DFT results

crystal & symmetry & theory & remark & energy per atom referenced to the P-62m-ordered phase with 0% unlike pairs [meV per atom] \\
\hline
MnGa$_2$Al$_6$ & P-62c & SCAN & doubtful: it includes the strain energy of another functional's geometry & 65.67 \\